First-principles data

compound, case, method, remark, Arrhenius activation energy for reaction from the adsorbed state (250 °C) [eV], log10 of the frequency factor for reaction of the adsorbed molecule in s⁻¹ at 250 °C, "log10 of the first-order rate constant for reaction of the adsorbed species, in s⁻¹, at 250 °C", log10 of the reactive uptake coefficient at 250 °C
clean copper (111) surface, "reaction Ru(acac)2(CO)2 → Ru(acac)(CO)2* + acac* (Ru(acac)2(CO)2 = bis(acetylacetonato)dicarbonylruthenium) at a full inhibitor layer of butanethiol (bound by BuSH → C4H9S* + ½ H2; 6.1 per nm²), 1.48 nm² supercell, gas pressure 10 Pa", transition-state theory on r²SCAN+rVV10, "not checked against measurements; a surface atom is drawn up, over an unknown barrier; from a constrained structure, not a true saddle; its electronic state is in doubt; with estimated vibrations", 2.93, 12.8, -15.4, -31.3